compound	case	theory	remark	static electronic polarizability (α_xx + α_yy + α_zz)/3 [Å^3]
gaseous Ga(OiPr)2	name: diisopropoxogallium	ωB97M-V without VV10//ωB97X-D3(BJ)	not checked against measurements	17.8
gaseous PH2	name: phosphorus dihydride	ωB97M-V without VV10//ωB97X-D3(BJ)	not checked against measurements	4.44
gaseous Ir(Me-amd)(cod)	name: (1,5-cyclooctadiene)(N,N'-dimethylacetamidinato)iridium	ωB97M-V without VV10//ωB97X-D3(BJ)	not checked against measurements	28.3
gaseous Si(nPr)F2	name: difluoro(propyl)silicon	ωB97M-V without VV10//ωB97X-D3(BJ)	not checked against measurements	9.83
gaseous PO2F	name: fluorodioxophosphorus	ωB97M-V without VV10//ωB97X-D3(BJ)	not checked against measurements	4.07
gaseous MoO2H	name: hydridodioxomolybdenum	ωB97M-V without VV10//ωB97X-D3(BJ)	not checked against measurements	7.05
gaseous W(C6H6)2	name: bis(benzene)tungsten	ωB97M-V without VV10//ωB97X-D3(BJ)	not checked against measurements	25.5
gaseous Ga(SiMe3)Cl2	name: dichloro(trimethylsilyl)gallium	ωB97M-V without VV10//ωB97X-D3(BJ)	not checked against measurements	18.5
gaseous Sb(SH)2	name: bis(sulfanyl)antimony	ωB97M-V without VV10//ωB97X-D3(BJ)	not checked against measurements	13.3
gaseous ZnH(OSiMe3)	name: hydrido(trimethylsiloxo)zinc	ωB97M-V without VV10//ωB97X-D3(BJ)	not checked against measurements	13.4
gaseous Sc(OMe)2	name: dimethoxoscandium	ωB97M-V without VV10//ωB97X-D3(BJ)	not checked against measurements	18.5
gaseous IrBr	name: iridium monobromide	ωB97M-V without VV10//ωB97X-D3(BJ)	not checked against measurements	9.34
gaseous SnHCl3	name: trichlorohydridotin	ωB97M-V without VV10//ωB97X-D3(BJ)	not checked against measurements	11.8
gaseous GeCl2(NEtMe)	name: dichloro(ethylmethylamido)germanium	ωB97M-V without VV10//ωB97X-D3(BJ)	not checked against measurements	17.2
gaseous GeH2(OH)	name: dihydrido(hydroxo)germanium	ωB97M-V without VV10//ωB97X-D3(BJ)	not checked against measurements	5.96
gaseous BMe2(OMe)	name: methoxydimethylborane	ωB97M-V without VV10//ωB97X-D3(BJ)	not checked against measurements	8.61
gaseous ZrCp(NMe2)3	name: (cyclopentadienyl)tris(dimethylamido)zirconium	ωB97M-V without VV10//ωB97X-D3(BJ)	not checked against measurements	29.7
gaseous B(OMe)3	name: trimethoxyborane	ωB97M-V without VV10//ωB97X-D3(BJ)	not checked against measurements	9.68
gaseous Ni(CO)2(thf)	name: dicarbonyl(tetrahydrofuran)nickel	ωB97M-V without VV10//ωB97X-D3(BJ)	not checked against measurements	16.3
gaseous AlMe2(SH)	name: dimethyl(sulfanyl)aluminium	ωB97M-V without VV10//ωB97X-D3(BJ)	not checked against measurements	11.1
gaseous ZnEtPh	name: ethyl(phenyl)zinc	ωB97M-V without VV10//ωB97X-D3(BJ)	not checked against measurements	18.2
gaseous CH2FCHF	name: 1,2-difluoroethyl radical	ωB97M-V without VV10//ωB97X-D3(BJ)	not checked against measurements	4.36
gaseous MoO2Cl	name: chlorodioxomolybdenum	ωB97M-V without VV10//ωB97X-D3(BJ)	not checked against measurements	8.57
gaseous GeF2(NH2)2	name: diaminodifluorogermane	ωB97M-V without VV10//ωB97X-D3(BJ)	not checked against measurements	6.79